| compound | space group | system | functional | remark | result |
|---|---|---|---|---|---|
| ZrSb | - | (001) surface slab, thickness t ≈ 8 Å | PBE | - | calculated band gap Eg 0.00 eV |
| MgSnO2 | P2_1/m, No. 11 | (010) surface plane, 5.3 Å slab | PBEsol | - | ionization energy 4.52 eV |
| Ni3Pd2 | Immm, No. 71 | (001) surface plane, 6.6 Å slab | PET-OMat-S (machine-learned potential) | - | surface energy per unit area 1.59 J/m^2 |
| calcium subnitride | R-3m, No. 166 | (11-20) surface plane, 7.1 Å slab | PBEsol | - | average nearest-neighbour interatomic distance 2.213 Å; geometric slab thickness excluding atomic radii 5.358 Å; shortest interatomic distance d_min 2.169 Å |
| molybdenum mononitride | P6_3/mmc, No. 194 | antimony dopant on a molybdenum site (Sb_Mo) (site 2 of 2), 1 of 16 replaced | WC | doubtful: it includes the strain energy of another functional's geometry | ΔE_sub 4.88 eV |
| AlIn2N2As | Pm, No. 6 | selenium dopant on a nitrogen site (Se_N) (site 1 of 4), 12.5% Se-doped | PBEsol | - | near-Fermi-level density of states (DOS, window half-width ≈ 0.4 eV) 0.137 states/eV per atom |
| Al6Ag | C2/m, No. 12 | (100) surface plane, 8.7 Å slab | EAM (force field) | - | surface energy per unit area 1.10 J/m^2 |
| WC-type NbN | P-6m2 | neutral Nb vacancy, 36-atom cell | PBEsol | - | near-Fermi-level density of states (DOS, window half-width ≈ 0.4 eV) 0.231 states/eV per atom |